Simulation summary

Al(C2H5)3(ads) → Al(C2H5)2(ads) + C2H5(ads) on mixed-terminated (Al/Ru) RuAl(110) by r²SCAN+rVV10//rev-vdW-DF2 (remark: this method puts whole depositions too far uphill; the slab's lower magnetic state isn't used) -> reaction energy (each species adsorbed separately) -0.38 eV
Si3H8* → SiH3SiH2* + SiH3* step on Si-terminated tetragonal-phase WSi2(112) at an O pre-coverage of 12.9 nm⁻², 1.24 nm² cell by rev-vdW-DF2 (remark: not checked against measurements; the surface itself rearranges; it may split as it lands; may include a further rebuilding of the surface) -> reaction energy (each species adsorbed separately) 0.12 eV
silanol-terminated alpha-cristobalite SiO2 (101) surface, 4.9 OH nm⁻², all single silanols, etch step (*NH)3SiF + HF(g) + HF(g) → (*NH)2SiF2 + *NH2 + HF(g) (HF breaking the Si-N back bond, with a second HF as the proton's relay; NH in place of three of the site's O neighbours), 1.63 nm² cell by HSE06-D3(BJ)//r²SCAN+rVV10 (remark: not checked against measurements) -> reaction energy (from the separated reactants to the separated products) -0.37 eV, reaction energy (from the separated reactants to the separated products, at the best site found) -0.58 eV, reaction energy (from the separated reactants to the adsorbed products, before desorption) -0.88 eV
hydroxylated rutile SnO2(110) with 4.7 terminal OH and 4.7 bridging OH per nm², reaction O-H* + SiH3(NiPr2) → O-SiH3* + HNiPr2 (first ligand exchange), 1.29 nm² cell by rev-vdW-DF2//r²SCAN+rVV10 (remark: not checked against measurements; other bonds change too; sensitive to the slab's thickness; the by-product is still bonded) -> reaction energy (from the separated reactants to the adsorbed products, before desorption) -0.51 eV, desorption energy of the gaseous product -0.10 eV
the reaction CH3CH2CH2CH3* → CH3CH2CH2CH2* + H* on Si-terminated TiSi(210) (axes b < c < a) by rev-vdW-DF2 (remark: not checked against measurements) -> reaction energy (each species adsorbed separately) 0.40 eV
fluorinated monoclinic HfO2(-111), with 18.3 F per nm², ligand transfer F* + AlCl(CH3)2 → CH3* + AlFCl(CH3), which hands CH3 to a top Hf atom (originally bonded to 5 F and 3 O), 1.31 nm² cell by r²SCAN+rVV10 (remark: not checked against measurements; other bonds change too; the starting site has a lower form; the surface is metastable, as it has a lower form) -> reaction energy (from the most strongly bound state found to the separated products) 1.97 eV
reaction SiN(CH3)2* + H* → HN(CH3)2* + Si* on Si-terminated HfSi(210) (axes b < c < a) by rev-vdW-DF2 (remark: not checked against measurements) -> reaction energy (each species adsorbed separately) -0.08 eV
reaction Al(CH3CH(CH2)CH3)2Cl* → Al(CH3CH(CH2)CH3)2* + Cl* on Al/Cu-terminated θ-CuAl2(101) by r²SCAN+rVV10//rev-vdW-DF2 (remark: this method puts whole depositions too far uphill) -> reaction energy (each species adsorbed separately) -0.02 eV
dissociation of adsorbed SiHCl3 into adsorbed SiHCl2 and adsorbed Cl on the Si-terminated (011) surface of IrSi (b < a < c setting) precovered with 19.1 Ir per nm², 1.57 nm² cell by rev-vdW-DF2 (remark: not checked against measurements; the surface itself rearranges; it may split as it lands; an adsorbed state may be short-lived) -> reaction energy (each species adsorbed separately) -1.55 eV
SiH3CH3* dissociation to CH3* and SiH3* on Co–Si-terminated CoSi(100) with an adlayer of 20.5 Co atoms nm⁻², 1.17 nm² cell by r²SCAN+rVV10//rev-vdW-DF2 (remark: not checked against measurements; the energy of spin polarization is rev-vdW-DF2's; a pose with a barely broken bond is lower; an adsorbed state may be short-lived; it may split as it lands; the slab's lower magnetic state isn't used) -> reaction energy (each species adsorbed separately) -0.69 eV
vitreous ZnSnO3, reaction Zn-O + HCl → Zn-Cl + H-O of one molecule with one Zn-O bond, at one 2.1 Å bond picked as typical, with the attacked Zn bonded to 6 O, and the leaving O to 3 Zn and 1 Sn at angles of 89°, 107° and 148° to the bond by r²SCAN on r²SCAN+rVV10 geometries (remark: the same calculation in r2SCAN+rVV10 missed its lab check on reaction energies; a learned potential made the glass; other bonds change too; the search is unsure in glasses with a metal; the molecule falls apart with no barrier; the energy may include a settling of the glass) -> reaction energy (from the free gas and the empty glass, negative if favourable) 1.18 eV
the reaction Sc(cyclo[CCHCHCHCH])Cp2* → ScCp2* + cyclo[CCHCHCHCH]* on Sc/Si-terminated ScSi(010) (axes c < a < b) by RPBE//rev-vdW-DF2 (remark: this method puts whole depositions too far uphill; an adsorbate's ring lies on the surface, and has nearly left its metal) -> reaction energy (each species adsorbed separately) -0.25 eV